Relaxed structures from a DFT study of these cases:
- cleavage on the (10-11) plane of Re (P63/mmc)
- the (10-11) surface of Re (P63/mmc); cut between atomic planes 1.75 Å apart

They can include metastable forms, forms that only their symmetry keeps from distorting, and reference structures, such as a clean host or a free molecule. Many lattices were held, and may come from another functional. Learned potentials proposed many of the starting structures, and made any amorphous part.

A slab (16 Re atoms), relaxed in r2SCAN with the first 4 atoms held:
16
Lattice="2.7564 0 0 1.3782 5.0602 0 0 0 29" pbc="T T F"
Re 2.756 2.77 12.564
Re 1.378 1.179 14.318
Re 1.378 3.896 14.669
Re 2.756 2.305 16.423
Re 2.756 4.382 6.502
Re 1.378 2.844 8.026
Re 2.756 0.551 8.3
Re 2.756 3.999 10.064
Re 1.378 1.589 10.504
Re 2.756 0.058 12.21
Re 2.756 5.017 16.778
Re 1.378 3.486 18.484
Re 2.756 1.076 18.924
Re 2.756 4.524 20.687
Re 1.378 2.231 20.962
Re 2.756 0.694 22.486

A slab (16 Re atoms), relaxed in r2SCAN with the first 4 atoms held:
16
Lattice="2.7564 0 0 1.3782 5.0602 0 0 0 27.6" pbc="T T F"
Re 1.378 1.179 12.564
Re 1.378 3.896 12.915
Re 2.756 2.305 14.669
Re 2.756 5.023 15.02
Re 1.414 2.814 6.323
Re 2.727 0.447 6.643
Re 2.756 3.992 8.372
Re 1.38 1.673 8.656
Re 2.756 0.038 10.46
Re 2.758 2.748 10.806
Re 1.379 3.453 16.777
Re 2.756 1.103 17.126
Re 2.755 4.528 18.926
Re 1.377 2.206 19.214
Re 2.753 0.692 20.936
Re 2.758 3.396 21.263

A slab (32 Re atoms), relaxed in r2SCAN with the first 8 atoms held:
32
Lattice="1.3782 5.0602 0 -5.5129 0 0 0 0 27.6" pbc="T T F"
Re -4.135 1.179 12.564
Re -1.378 1.179 12.564
Re -4.135 3.896 12.915
Re -1.378 3.896 12.915
Re -2.756 2.305 14.669
Re 0 2.305 14.669
Re -2.756 5.023 15.02
Re 0 5.023 15.02
Re -4.135 2.805 6.323
Re -1.378 2.805 6.323
Re -2.757 0.442 6.649
Re 0 0.442 6.649
Re -2.757 3.99 8.373
Re 0 3.99 8.373
Re -4.135 1.669 8.659
Re -1.378 1.669 8.659
Re -2.757 0.036 10.46
Re 0 0.036 10.46
Re -2.756 2.745 10.806
Re 0 2.745 10.806
Re -4.135 3.457 16.778
Re -1.378 3.457 16.778
Re -2.756 1.105 17.125
Re 0 1.105 17.125
Re -2.756 4.532 18.925
Re 0 4.532 18.925
Re -4.134 2.211 19.212
Re -1.378 2.211 19.212
Re -2.756 0.699 20.936
Re 0 0.699 20.936
Re -2.756 3.396 21.262
Re 0 3.396 21.262

A slab (32 Re atoms), relaxed in r2SCAN with the first 8 atoms held:
32
Lattice="1.3782 5.0602 0 -5.5129 0 0 0 0 27.6" pbc="T T F"
Re -4.133 1.179 12.563
Re -1.377 1.179 12.563
Re -4.133 3.897 12.914
Re -1.377 3.897 12.914
Re -2.755 2.306 14.668
Re 0.001 2.306 14.668
Re -2.755 5.023 15.019
Re 0.001 5.023 15.019
Re -1.391 2.601 6.34
Re -4.17 3.014 6.307
Re -2.809 0.525 6.61
Re 0.108 0.481 6.592
Re -2.731 3.945 8.391
Re -0.013 3.982 8.352
Re -4.132 1.67 8.645
Re -1.361 1.663 8.662
Re 0.005 0.02 10.466
Re -2.761 0.051 10.463
Re -2.751 2.772 10.803
Re -0.003 2.771 10.801
Re -4.138 3.431 16.779
Re -1.373 3.432 16.781
Re -2.758 1.123 17.116
Re 0.007 1.092 17.119
Re -2.756 4.533 18.937
Re -0.015 4.539 18.92
Re -1.362 2.221 19.23
Re -4.158 2.258 19.192
Re 0.056 0.617 20.972
Re -2.862 0.662 20.99
Re 0.015 3.602 21.243
Re -2.718 3.189 21.275
